Computed values

Within HSE06 on r2SCAN+rVV10 geometries, the 2H polytype of MoSe2 (P63/mmc) with chlorine replacing 6.25% of the selenium (2.0×10²¹ dopant atoms per cm³) (3D bulk layered phase, charge-neutral ordered dopants, undoped r2SCAN+rVV10 cell, 3m dopant site, no spin-orbit) (remark: not checked against measurements; another form is close in energy, and other methods may prefer it; its carriers are neither clearly free nor bound; the conduction band edge is ill-defined) is found to have a shift on doping of the fourth-lowest level into which the conduction band edge splits (majority spin) of 0.132 eV and a spectral weight of the fourth-lowest level into which the conduction band edge splits (majority spin) of 17 %.
Within TASK on r2SCAN geometries, hexagonal SiC (4H, P6₃mc) with 3.0×10²¹ V atoms/cm³ occupying 6.25% of the Si positions (periodic array of neutral dopants, site beside 4 C (quasi-cubic), at the undoped r2SCAN lattice, no spin-orbit coupling) (remark: not checked against measurements) is found to have a shift on doping of the fourth-lowest level into which the conduction band edge splits (majority spin) of 1.168 eV and a spectral weight of the fourth-lowest level into which the conduction band edge splits (majority spin) of 8 %.
the 2H polytype of WSe2 (P63/mmc) with fluorine replacing 6.25% of the selenium (2.0×10²¹ dopant atoms per cm³) (bulk, supercell with neutral dopants, fixed undoped r2SCAN+rVV10 lattice, Wyckoff site symmetry m, spin-orbit coupling omitted) was studied in HSE06 on r2SCAN+rVV10 geometries (remark: not checked against measurements; another form is close in energy, and other methods may prefer it), where its shift on doping of the fourth-lowest level into which the conduction band edge splits (majority spin) equals 0.281 eV and its spectral weight of the fourth-lowest level into which the conduction band edge splits (majority spin) equals 13 %.